Computed values

Within DD-PBE0 on HSE06 geometries, interstitial N adjacent to Sc on the Al site in wurtzite AlN (charge 0, spin 1/2, about Cs symmetry, nucleus: Al with 4 N at 1.87 to 1.90 Å, 4.49 Å from the atom with the most spin, mean of 2 alike) is found to have a ²⁷Al C_Q of 2.14 MHz and a site spin magnetisation (Voronoi-cell integration) of 0.005 electrons.